DFT results

1. reaction N2H4* → 2 NH2* on Ru(10-15) precovered with 2.2 tmm per nm², 1.35 nm² cell, tmm: trimethylenemethane: harmonic transition-state theory on RPBE//rev-vdW-DF2 (remark: the layer has a lower arrangement that the search missed; counts from the reactant's rearranged layer; the search may have missed a lower arrangement of the layer; any barrier to entering the layer is left out) log10 of the reaction probability per collision from the gas (300 °C, if the layer doesn't block it) -0.1